[vdW-DF2] Co(CO)3(NO) adsorbed on bare Co(0001), coverage 1.19 per nm², intact: shortest interfacial N-Co bond, adsorbate N to substrate Co = 1.86 Å